DFT results

Q: What does r2SCAN give for Cr₂LaC₂ (space group Fddd) (remark: With all its spins parallel, the crystal lies 33 meV per spin above this order in r2SCAN, which is far more than in the model. So its spins don't follow the model, and none of these values can be relied on)?
A: The Θ_CW is 1010 K.

Task: estimate the r2SCAN result for CrAlCu₂O₄ (space group P-3m1).
Answer: Θ_CW -261 K

Q: What does r2SCAN give for AlNb₄Ti₄ (space group Fmmm) (remark: With all its spins parallel, the crystal lies 7.4 meV per spin above this order in r2SCAN, which is far less than in the model. So its spins don't follow the model, and none of these values can be relied on)?
A: The Θ_CW is 268 K and the spin-wave velocity along the slowest direction is 30 km s⁻¹.

Q: What does r2SCAN give for PdNi₂V (space group I4/mmm)?
A: The Θ_CW is -4.0 K.